Simulation summary

With r2SCAN+rVV10, we obtain for R-3 NiTiO3(0001) on R-3m RbNdSe2(0001) an interface separation energy of 0.713 J/m², a shortest distance across the interface of 2.49 Å and an interfacial dipole energy of 1.87 eV.

With r2SCAN+rVV10, we obtain for orthorhombic PbBr₂(001) deposited on cubic InP(111)B an interface separation energy of 0.443 J/m², a shortest distance across the interface of 2.59 Å and an interfacial dipole energy of -0.573 eV.